Calculated properties

| Crystal | Symmetry | Method | Remark | Energy relative to the I-42d phase [meV/atom] |
|---|---|---|---|---|
| GeS2 | No. 137 | optB88-vdW | doubtful: it includes the strain energy of another functional's geometry | 20.48 |
| silver gallium selenide AgGaSe2 | No. 31 | MACE-MPA-0 (machine-learned potential) | - | 80.89 |
| Hg2SSe | No. 156 | SCAN+rVV10 | - | 9.21 |
| AgAlS2 | R-3m | DFT (r2SCAN) | - | 57.11 |
| CuAu-ordered CuInTe2 | P-4m2 | PET-MAD-S 1.6 (machine-learned potential) | - | 1.42 |
| CuInSe2 | P-4m2 | DFT (LDA) | doubtful: it includes the strain energy of another functional's geometry | 3.78 |